DFT results

We ran r2SCAN+rVV10//rev-vdW-DF2 on Mo adatoms on a Mo(111) slab (1.2 nm² cell) (remark: not checked against measurements) and found that its mean formation energy per adsorbate (0.8 per nm², against Mo(s)) is 0.24 eV, its mean formation energy per adsorbate (5.8 per nm², against Mo(s)) is 0.00 eV and its mean formation energy per adsorbate (17.5 per nm², against Mo(s)) is 0.02 eV.